DFT results

Within DFT-PBE, Sn2GeSiO8 in #47 is found to have a hole mass (harmonic mean over directions) of 1.696 m_e.

Within DFT (LDA), Si5Ge3 in #215 is found to have a volume of 20 Å³ per atom.

Within DFT-PBEsol, B1 lithium chloride (+1.6% (110) biaxial strain) is found to have a density of 2.122 g/cm³, a mean distance to the nearest neighbour of 2.540 Å, a shortest distance from Li to its first shell of neighbours of 2.540 Å, a longest distance from Li to its first shell of neighbours of 2.571 Å and a strain normal to the (110) plane of -0.838 %. Experiment gives unstrained LiCl (rock salt, Fm-3m) a density of 2.068 g/cm³ (295 K, X-ray density).

Within DFT-PBE, Au2In3Sb in #160 (-1.5% (0001) biaxial strain) (remark: doubtful) is found to have an energy relative to the unstrained cell of 2.064 meV/atom.

Within DFT-r2SCAN, GeBi4Te7 in P-3m1 (remark: doubtful: it includes the strain energy of another functional's geometry) is found to have a formation energy of -0.2 eV per atom. In the lab, GeBi4Te7 (P-3m1) shows a formation enthalpy of -191 kJ/mol.

Within PBE+D3(BJ), Ti2Pt3S2Se8 in #164 is found to have a volume of 20 Å³ per atom.

SnZnSSe in #187 was studied in rev-vdW-DF2, where its formation energy equals -0.5 eV per atom.

Within HSE06@PBE, W3MoS4Se4 in #25 (at 0.5 GPa) is found to have a calculated smallest direct gap of 1.326 eV.

Within GFN1-xTB (tight binding), Co3Ni2Si10 in #71 (-3% (100) biaxial strain) is found to have a volume of 14 Å³ per atom.

ZrHf3N4 in #65 was studied in revPBE (remark: doubtful: it includes the strain energy of another functional's geometry), where its formation energy equals -1.8 eV per atom.

Within DFT (LDA), In4Al2N5P in #156 is found to have a formation energy of -0.4 eV per atom.

Sc3AlN4 in #12 was studied in DFT-r2SCAN, where its electron effective mass equals 0.33 electron masses.

Within DFT-HSE06, TaVMo2O11 in #160 (constrained to the TaNbMo2O11 lattice) is found to have a calculated band gap of 2.4 eV.

rocksalt lead monoselenide was studied in DFT-PBEsol, where its shear modulus (Hill average) equals 29.13 GPa, its Young's modulus (Hill average) equals 73.61 GPa, its elastic constant C11 equals 135.2 GPa, its elastic constant C12 equals 10.17 GPa and its elastic constant C44 equals 16.49 GPa. As measured, it has a shear modulus of 25.9 GPa (clausthalite), a Young's modulus of 65.2 GPa (300 K, ultrasonic pulse-echo), a C11 of 124 GPa (cubic), a C12 of 19 GPa (cubic) and a C44 of 15.91 GPa (298 K).

Within PET-OMat-S (machine-learned potential), Fe2CoNiB2 in #28 is found to have a shear modulus (Hill average) of 103.6 GPa and a Young's modulus (Hill average) of 267.6 GPa.

Within DFT-PBE, Cu3CoNi2P3 in #38 (-1% (010) biaxial strain) (remark: doubtful) is found to have a mean in-plane stress, positive in tension of -1.917 GPa.